Simulation summary

mTASK gives rock-salt PbSe [Fm-3m] a calculated widest gap near the Fermi level of 1.430 eV and a calculated gap between filled and empty levels of 1.430 eV. In the lab, it shows a band gap of 0.26 eV (halite, 298 K).